Simulation summary

yavapaiite-type SrGeP2O8 (#12), biaxially strained by -2.4% in the (001) plane by DD-r2SCANH → calculated band gap 8.82 eV
monoclinic ordered PbS0.2Se0.8 (#12), biaxially strained by +1% in the (001) plane by HSE06 → calculated band gap 0.74 eV